Computed values

mercuric bromide [Cmc21] | rev-vdW-DF2 | electron band mass 0.38 mₑ
ordered Mo0.5W0.5O3 [P4mm], -1.6% axial strain in the [110] direction | r2SCAN (remark: doubtful) | electron band mass 0.27 mₑ